Simulation summary

With r2SCAN, we obtain for GdTaGe (space group P4/nmm, No. 129) a bulk elastic modulus of 108 GPa.
Calculations on Fe5AlSi4 (space group P4/mmm) with PBEsol yield a bulk elastic modulus of 245 GPa.